Computed values

crystal	space group	functional	calculated minimum direct band gap [eV]
SrCaSi	F-43m	HSE06 hybrid DFT	0.915